First-principles data

Q: What does anisotropic Eliashberg theory in r2SCAN give for TiHS (space group P-6m2)?
A: The anisotropic Migdal–Eliashberg critical temperature T_c calculated with r²SCAN is 14.2 K.

Q: What does anisotropic Eliashberg theory in r2SCAN give for the nickel platinum silicide NiPtSi2 (space group P2_1/m)?
A: The anisotropic Migdal–Eliashberg critical temperature T_c calculated with r²SCAN is 0.6 K.

Q: What does anisotropic Eliashberg theory in r2SCAN give for Nb4SiC3 (space group P63/mmc)?
A: The anisotropic Migdal–Eliashberg critical temperature T_c calculated with r²SCAN is 11.0 K.

Task: estimate the anisotropic Eliashberg theory in r2SCAN result for the lead zirconium oxide PbZr2O2 (space group I4/mmm).
Answer: anisotropic Migdal–Eliashberg critical temperature T_c calculated with r²SCAN 3.2 K

Task: estimate the anisotropic Eliashberg theory in r2SCAN result for the molybdenum beryllium boride MoBeB (space group P6_3/mmc).
Answer: anisotropic Migdal–Eliashberg critical temperature T_c calculated with r²SCAN 0.3 K